Calculated properties

We ran r²SCAN on Rb3K2CuP2 (R-3m, No. 166) and found that its atomic volume is 30.8 Å3/atom.